First-principles data

Calculations on LiNbO₃ (R3c) (LiNbO₃ structure, (0001) biaxial tension, equal in-plane strains, zero out-of-plane normal stress) with RPBE (remark: not checked against measurements; in r2SCAN an instability sets in before the peak) yield an ideal biaxial strength (first peak of the true stress) of 7.14 GPa and an engineering biaxial strain at the peak stress of 8 %.
With DFT (r2SCAN), we obtain for AsGa (F4̄3m) (under equibiaxial tensile strain in the (100) plane, relaxed along the normal) (remark: not checked against measurements) an ideal biaxial strength (first peak of the true stress) of 11.8 GPa, an engineering biaxial strain at the peak stress of 21.1 % and a ratio of the ideal strength to the biaxial modulus of 0.096.